DFT results

Cs2SiF6 [Fm-3m] | GGA-PBEsol | electron effective mass: 0.50 m_e